- B2 CdAg: r²SCAN incompressibility 88 GPa
- GaInSe2 (No. 160): PBEsol+D3(BJ) incompressibility 36 GPa
- Ga6P4SbAs (No. 8): PBEsol incompressibility 75 GPa
- NbTaSb2 (No. 44): PET-MAD-S 1.6+D3(BJ) (machine-learned potential) incompressibility 123 GPa
- MoW2Si6 (No. 21): PET-OMAD-S+D3(BJ) (machine-learned potential) incompressibility 228 GPa
- W3Ta5 (P2/m): PET-MAD-S 1.6 (machine-learned potential) incompressibility 170 GPa
- MoWS2Se2 (No. 187): PET-OMAD-S+D3(BJ) (machine-learned potential) incompressibility 79 GPa
- KCdF3 (Pm-3m), on the lattice of KZnF3: PET-OMat-S (machine-learned potential) incompressibility 154 GPa
- NbTaLi2O6 (No. 99): SevenNet-l3i5+D3(BJ) (machine-learned potential) incompressibility 130 GPa
- Ti2BiLiO6 (No. 123): SevenNet-0+D3(BJ) (machine-learned potential) incompressibility 185 GPa
- fcc Au: vdW-DF-cx incompressibility 189 GPa; vs experiment: bulk modulus 171 GPa (isothermal)
- ZrMoN2 (No. 187): PBE incompressibility 280 GPa
- ZnFeMn2C (No. 123): MACE-MPA-0 (machine-learned potential) incompressibility 159 GPa
- B1 HfN: RPBE incompressibility 258 GPa; vs experiment: bulk modulus 260 GPa
- GaIn2BAs4 (No. 6): SevenNet-0 (machine-learned potential) incompressibility 54 GPa
- chalcopyrite InLiTe2 (No. 122): r²SCAN+D3(BJ) incompressibility 28 GPa